Calculated properties

AlCu (P4/mmm), (110) slab, 4.0 Å film
functional: DFT (LDA)
remark: doubtful: it includes the strain energy of another functional's geometry
surface energy σ: 1.72 J/m^2

PbCdSeTe (R3m), (11-20) surface, 8.5 Å film
functional: DFT (LDA)
remark: doubtful: it includes the strain energy of another functional's geometry
surface energy σ: 0.39 J/m^2

zinc-blende BP, (110) slab, 11.3 Å film
functional: WC
remark: doubtful: it includes the strain energy of another functional's geometry
surface energy σ: 2.20 J/m^2

InN3ScY (Imm2), (010) slab, 9.5 Å film
functional: PET-OMAD-S (machine-learned potential)
surface energy σ: 0.97 J/m^2

cuprite (Cu2O), (111) slab, 9.8 Å film
functional: DFT (LDA)
remark: doubtful: it includes the strain energy of another functional's geometry
surface energy σ: 1.08 J/m^2

rock-salt NZr (Fm-3m), (001) slab, 11.5 Å film
functional: DFT-PBE
surface energy σ: 1.36 J/m^2

C2SiZr (R3m), (11-20) slab, 6.6 Å film
functional: DFT (LDA)
remark: doubtful: it includes the strain energy of another functional's geometry
surface energy σ: 1.69 J/m^2

K3P (P63/mmc), (10-11) slab, 8.9 Å film
functional: PET-OMat-S (machine-learned potential)
surface energy σ: 0.22 J/m^2

Fe2Ni2AsP (R-3m), (11-20) surface, 5.6 Å film
functional: PET-OMat-S (machine-learned potential)
surface energy σ: 1.37 J/m^2

β-tin Si, (001) slab, 4.6 Å film
functional: revPBE
remark: doubtful: it includes the strain energy of another functional's geometry
surface energy σ: 0.87 J/m^2
experiment: Si (Fd-3m): surface energy 1.23 J/m² ({111} implied)

ReTa (Cmmm), (100) slab, 7.9 Å film
functional: r2SCAN+SOC
remark: doubtful: it includes the strain energy of another functional's geometry
surface energy σ: 3.77 J/m^2

T′-CuLa2O4 (I4/mmm), (100) slab, 5.9 Å film
functional: PET-OMat-S (machine-learned potential)
surface energy σ: 0.96 J/m^2

NbSi4Ti (Amm2), (010) slab, 7.1 Å film
functional: DFT-PBE
surface energy σ: 1.80 J/m^2

Al3Cu2In (Fmm2), (110) slab, 8.6 Å film
functional: DFT-PBE
remark: doubtful: it includes the strain energy of another functional's geometry
surface energy σ: 0.96 J/m^2

N5Nb4Ta (I4/m), (001) slab, 4.3 Å film
functional: DFT-PBE
remark: doubtful: it includes the strain energy of another functional's geometry
surface energy σ: 1.04 J/m^2

MgO2Zn (Pmc21), (010) slab, 17.0 Å film
functional: DFT-PBE
surface energy σ: 0.91 J/m^2